Computed values

Compound; System; Functional; Bond order (Wiberg) of the Ga–N linkage to the departing fragment; Central Ga atomic charge (IAO) [e]; IAO charge on the leaving N [e]
intermediate in the aqueous cleavage of the Ga-N bond of GaCl2(H2O)-NHGa(OH)2(H2O) (a cluster model of GaN) by H2O2 (keeping its O-O bond); "3 further explicit waters, etchant at 1 mol/L, a path on which the metal first binds the new group; at this point: with the bond whole and a new group other than water on the metal"; ωB97M-V/SMD//B3LYP-D4; 0.55; 1.03; -0.95